Compound & Space group & Case & Method & Sb Mössbauer shift δ (w.r.t. InSb) [mm/s] & Sb quadrupole interaction eQV_zz [mm/s] & Sb-site Vzz [×10²¹ V/m²] & Asymmetry parameter of the electric field gradient at Sb \\
\hline
KSbO₃ (potassium metaantimonate) & Fd3̄m, cubic & 121Sb Mössbauer spectrum & r2SCAN & 8.52 & 1.02 & -2.32 & 0.00 \\
Ag₅SbTe₆ & C2/m, monoclinic & 121Sb Mössbauer spectrum & r2SCAN+rVV10 & -3.94 & -0.77 & 1.75 & 0.67 \\